DFT results

[r2SCAN] Pb₃CdSSe₃ (Cm), (010) face, 8.4 Å thick film: specific surface energy = 0.27 J m⁻²